Calculated properties

Calculations on the (100) surface of V5Ru2Fe [I4/mmm] (8.3 Å film) with HISS (remark: doubtful: it includes the strain energy of another functional's geometry) yield an E_surf of 3.34 J/m2.

Calculations on the (101̄0) Co₃Fe₂Ge surface [#164] (3.4 Å thick) with PBEsol+SOC yield an E_surf of 2.66 J/m2.

With DFT-r2SCAN, we obtain for the (001) Al₃Ir surface [#63] (4.2 Å thick) an E_surf of 1.90 J/m2.

With DFT (LDA), we obtain for the (100) CdHg₄S₂Se₃ surface [#44] (4.3 Å thick) (remark: doubtful: it includes the strain energy of another functional's geometry) an E_surf of 0.29 J/m2.

Calculations on the (0001) surface of rhombohedral NdOF [R-3m] (13.0 Å film) with DFT-PBEsol (remark: doubtful: the run may have ended in a false, metastable or unconverged electronic or spin state) yield an E_surf of 0.98 J/m2.

Calculations on the (100) surface of Sr2GeAsSb [P-1] (13.5 Å film) with DFT-HSE06 (remark: doubtful: it includes the strain energy of another functional's geometry) yield an E_surf of 0.47 J/m2.

With PET-MAD-S 1.6 (machine-learned potential), we obtain for the (010) AsB₄P₂Sb surface [#8] (8.4 Å thick) an E_surf of 1.58 J/m2.

Calculations on the (010) Ba₄Br₅Sb surface [#12] (4.9 Å thick) with DFT-PBEsol yield an E_surf of 0.26 J/m2.

With DFT-r2SCAN, we obtain for the (110) Ag₄Au surface [#87] (13.6 Å thick) an E_surf of 1.12 J/m2.

With HISS+SOC, we obtain for the (100) AlNiW surface [#65] (8.1 Å thick) (remark: doubtful: it includes the strain energy of another functional's geometry) an E_surf of 2.57 J/m2.

Calculations on the (112̄0) S₃Zr₂ surface [#148] (6.1 Å thick) with r2SCAN+SOC (remark: doubtful: it includes the strain energy of another functional's geometry) yield an E_surf of 0.72 J/m2.

Calculations on the (101̄1) CoCu surface [#166] (4.3 Å thick) with PET-OMat-S (machine-learned potential) yield an E_surf of 1.91 J/m2.

With DFT-HSE06, we obtain for the (100) InO₄Ta surface [#65] (16.9 Å thick) an E_surf of 2.25 J/m2.

Calculations on the (112̄0) CuNiSiSr surface [#160] (4.0 Å thick) with DFT-HSE06 (remark: doubtful: it includes the strain energy of another functional's geometry) yield an E_surf of 1.11 J/m2.

With PET-OMat-S (machine-learned potential), we obtain for the (010) surface of V2Se3 [P-1] (13.2 Å film) (remark: not the ground state) an E_surf of 0.43 J/m2.

With vdW-DF3-opt1, we obtain for the (100) Au₂Ni₄Sn₇ surface [#12] (19.7 Å thick) (remark: doubtful: it includes the strain energy of another functional's geometry) an E_surf of 1.02 J/m2.

With r2SCAN+SOC, we obtain for the (11-20) surface of NbPtCu [P-6m2] (8.6 Å film) (remark: doubtful: it includes the strain energy of another functional's geometry) an E_surf of 2.41 J/m2.

With BEEF-vdW, we obtain for the (111) Al₂CTi₆ surface [#225] (4.7 Å thick) (remark: doubtful: it includes the strain energy of another functional's geometry) an E_surf of 1.97 J/m2.

With SevenNet-l3i5 (machine-learned potential), we obtain for the (110) RhW surface [#123] (5.8 Å thick) an E_surf of 2.81 J/m2.

With HISS, we obtain for the (110) surface of Y4ScAu5 [P4/mmm] (9.9 Å film) (remark: doubtful: it includes the strain energy of another functional's geometry) an E_surf of 1.11 J/m2.

With SCAN, we obtain for the (100) Li₂RaSe₄Sn surface [#121] (10.7 Å thick) (remark: doubtful: it includes the strain energy of another functional's geometry) an E_surf of 0.41 J/m2.

Calculations on the (100) Cu₂Sc₂Zn₃ surface [#12] (12.5 Å thick) with DFT-PBEsol yield an E_surf of 1.52 J/m2.

With DFT-HSE06, we obtain for the (001) CaF₆Sn surface [#225] (4.2 Å thick) an E_surf of 0.35 J/m2.

Calculations on the (110) BC₃Sc₃ surface [#123] (7.0 Å thick) with r2SCAN+rVV10 yield an E_surf of 1.45 J/m2.

Calculations on the (112̄0) SbSc₂Se surface [#187] (5.9 Å thick) with r2SCAN+SOC (remark: doubtful: it includes the strain energy of another functional's geometry) yield an E_surf of 1.05 J/m2.

Calculations on the (100) surface of MgGa2SiAs4 [I-42m] (5.8 Å film) with SCAN (remark: doubtful: it includes the strain energy of another functional's geometry) yield an E_surf of 1.01 J/m2.

With HISS, we obtain for the (100) surface of LiCl2 [P-1] (17.5 Å film) (remark: doubtful: it includes the strain energy of another functional's geometry) an E_surf of 0.11 J/m2.

Calculations on the (001) Ni₃PtSi₄ surface [#11] (11.3 Å thick) with DFT-PBEsol yield an E_surf of 1.95 J/m2.

With DFT-HSE06, we obtain for the (0001) Pd₂Sn₃ surface [#194] (6.5 Å thick) (remark: doubtful: it includes the strain energy of another functional's geometry) an E_surf of 0.83 J/m2.

Calculations on the (110) surface of Ta2NbAsP2 [Amm2] (9.5 Å film) with r2SCAN+D3(BJ)-ATM+SOC (remark: doubtful: it includes the strain energy of another functional's geometry) yield an E_surf of 3.04 J/m2.

With r2SCAN+D4, we obtain for the (100) Cd₂SSe₄Zn₃ surface [#5] (18.2 Å thick) (remark: doubtful: it includes the strain energy of another functional's geometry) an E_surf of 0.85 J/m2.

Calculations on the (110) surface of ZrPdAg [I4mm] (9.8 Å film) with DFT-HSE06 (remark: doubtful: it includes the strain energy of another functional's geometry) yield an E_surf of 1.50 J/m2.